First-principles data

r2SCAN+rVV10//rev-vdW-DF2 predicts that the reaction COH* → OH* + C* on Si-terminated C54-TiSi2(111) (remark: not checked against measurements; the surface itself rearranges) has a surface reaction energy ΔE, each adsorbate in its own cell of -1.68 eV.
optB88-vdW//rev-vdW-DF2 predicts that C49 zirconium disilicide (remark: not checked against measurements) has a Gf at 200 °C (harmonic phonon calculation) of -0.570 eV atom⁻¹, a Gf at 300 °C (harmonic phonon calculation) of -0.567 eV atom⁻¹ and a Gf at 400 °C (harmonic phonon calculation) of -0.565 eV atom⁻¹.
r2SCAN meta-GGA gives a freestanding nanowire (growth direction [111], diameter 0.56 nm) of rhodium (Fm-3m) (12 atoms per repeat) (remark: magnetic here, unlike the bulk, perhaps spuriously) an average bond length change upon relaxation from the ideal cut of -2.5 % and a maximum transverse internuclear separation d_max in the wire of 4.5 Å.
r2SCAN meta-GGA predicts that H interstitial in an Pt(111)-electroded amorphous Al2O3 stack (8.7 Å from the electrode's outer plane at interface 1, in the amorphous Al2O3, 9.9×10¹³ per cm²) (remark: one site in one model) has a defect charge state q at the Fermi level of the electrode of 1 e, a change in the electrode's Bader electron count caused by the defect of 0.53, a Q_Bader(H) of 0.63 e and a length of the shortest bond formed by the H atom, with O of 0.990 Å.
r2SCAN on r2SCAN+rVV10 geometries gives a C atom (in C8H10O2Ru; bonded to 2 H, C and Ru; one of 2 alike) of reacted tricarbonyl(2,3-dimethylbutadiene)ruthenium (split into C8H10O2Ru (on Mo and O) and CO (on Mo)) on Mo(110), with half a layer of O in threefold hollows (2×1) (coverage 0.89 per nm²) (remark: other products may be lower) an initial-state Bader charge of C (no core hole) of -0.15 e, a C Bader charge (core-hole state, incl. hole charge) of -1.24 e, an adsorbate's uptake of Bader electrons in response to core ionisation (overstates the charge transfer) of 0.84 and a range of initial-state C 1s core-level shifts among like atoms (max − min) of 0.30 eV.
PBE0-D3(BJ)//ωB97X-D3(BJ) predicts that the gas-phase ion-pair formation e⁻ + ZnCl(OPh) → Zn(OPh)⁺ + Cl⁻ + e⁻ (remark: not checked against measurements; a ground state's spin is unsure) has a minimum energy thermochemically required for the reaction at 0 K of 8.31 eV.
r2SCAN+rVV10 predicts that EtSH adsorbed on aminated monoclinic HfO2(001), with 3.8 bridging NH2 and 3.8 bridging OH per nm² (coverage 0.95 per nm², intact) (remark: not checked against measurements; the surface is metastable, as it has a lower form) has an adsorption energy, negative when adsorption is favourable of -0.72 eV.
TASK gives the Si-for-C substitution in the near-interface region of SiO2 on polar-oriented 4H-SiC (3.8 Å into the 4H-SiC from interface 1, the Si face, (0001), of 4H-SiC against SiO2, at a site bonded to 4 Si) (remark: one site in one model; shallow levels aren't counted) a favored charge state with the Fermi energy at the 4H-SiC VBM of 1 e and a lowest-formation-energy charge state at the 4H-SiC conduction band minimum of 0.00 e.
PBEsol on HSE06 geometries gives an aluminum-on-silicon substitution (Al_Si) in low quartz (silica) (charge 0, spin 1/2, about C1 symmetry, nucleus: Si with 4 O at 1.60 to 1.62 Å, 3.56 Å from the atom with the most spin) (remark: HSE06, which gave the structure, may spread the hole too far) a spin-up minus spin-down electron count in the atom's Voronoi cell of 0.000 electrons.
RPBE on rescaled r2SCAN geometries gives a freestanding nanowire (growth direction [111], diameter 1.27 nm) of copper (Fm-3m) (69 atoms per repeat, 300 K, current along the wire) (remark: not checked against measurements) a ballistic conductance of 11.3 G₀, a ballistic conductance per unit cross-sectional area of 0.650 ×10¹⁵ S/m², a ballistic conductance per unit area normalised by its bulk value of 0.610 and an electrical conductivity normalized to the bulk value for the same constant relaxation time of 0.325.
r2SCAN on HSE06 geometries predicts that B on Si's site next to Pt on Si's site in diamond cubic Si (Fd-3m) (charge 0, spin 1/2, about C3v symmetry, nucleus: Si with 4 Si at 2.36 to 2.37 Å, 5.77 Å from the atom with the most spin, mean of 3 alike) has a spin-up minus spin-down electron count in the atom's Voronoi cell of 0.011 electrons.
PBE0-D3(BJ)//ωB97X-D3(BJ) gives the gas-phase ion-pair formation e⁻ + Zr(OEt)3 → Zr(OEt)2⁺ + OEt⁻ + e⁻ (remark: not checked against measurements) a minimum energy thermochemically required for the reaction at 0 K of 9.12 eV.